r2SCAN on r2SCAN+rVV10 geometries run on adsorbate-free Pd(111), surface Pd atom (bonded to 9 Pd, and to Ti of the adsorbate; level with the adsorbate-free surface's top heavy atom; one of 3 alike) beside the adsorbed product of the step TiCl4 → TiCl3* + Cl*, θ = 0.95 nm⁻² (remark: the product may have lower forms) finished: atoms-in-molecules (AIM) charge on Pd in the ground state = -0.13 e, Bader charge of Pd with the core hole (hole charge included) = 0.09 e